Calculated properties

crystal	symmetry	system	method	remark	formation energy [eV]
Sn2GeSe6	C2/m	neutral Se vacancy (next to 2 Ge and 1 Sn), 27-atom cell, from the pure elements	revPBE+D3(BJ)	doubtful: it includes the strain energy of another functional's geometry	1.32